First-principles data

Crystal & Functional & Shortest distance across the interface [Å] & Interface dipole [eV] \\
\hline
Bi(0001)/CeO2(111) & r2SCAN+rVV10 & 2.94 & -0.56 \\